Simulation summary

α-cristobalite SiO2(101) with 4.9 single silanols per nm², reaction Al-O-H* + Hf(NMe2)4 → Al-O-Hf(NMe2)3* + HNMe2 (next cycle's ligand exchange; following O-H* + AlMe3 → O-AlMe2* + CH4 and then O-AlMe2* + H2O → O-AlMe(OH)* + CH4 and then O-AlMe(OH)* + H2O → O-Al(OH)2* + CH4; the grafted Al is bonded to one O and one OH of the surface), 1.63 nm² cell by rev-vdW-DF2//r2SCAN+rVV10 (remark: r2SCAN+rVV10 missed its lab check on barriers; a barrierless path may exist; a higher saddle may lie on the way; a lower path may exist; other bonds change too) → activation barrier (from the adsorbed state) 0.62 eV, transition-state energy (relative to the separated reactants) -1.28 eV, reverse barrier (from the adsorbed products) 0.78 eV, overall barrier (largest rise from any state to a later one, desorption included) 1.49 eV
Si(100)-(2×1):H with one H on each dimer atom, etch step (*Ge)(*Si)(*SiH)SiF + HF(g) → (*Si)(*SiH)SiF2 + *GeH (HF breaking the Si-Ge back bond; Ge in place of one of the site's Si neighbours), 1.18 nm² surface cell by HSE06-D3(BJ)//r2SCAN+rVV10 (remark: r2SCAN+rVV10 missed its lab check on barriers) → activation barrier (from the adsorbed state) 1.63 eV, transition-state energy (relative to the separated reactants) 1.31 eV, reverse barrier 1.80 eV